First-principles data

HSE06 predicts that the N–C complex (N_{O}–C_{O}) in α-aluminum oxide [R-3c] (charge +2, spin 1/2, about C1 symmetry, nucleus: Al with 5 O at 1.84 to 1.99 Å and 1 C at 2.15 Å, 2.15 Å from the atom with the most spin) has an e²qQ/h of ²⁷Al of 4.93 MHz, an asymmetry parameter of the electric-field-gradient (EFG) tensor of 0.06, a spin-up minus spin-down electron count in the atom's Voronoi cell of 0.032 electrons, a net s-electron spin within the atom's projector augmented-wave sphere of 0.004 electrons, a p-orbital spin population in the atom's PAW sphere of 0.011 electrons and a d-orbital spin population in the atom's PAW sphere of 0.008 electrons.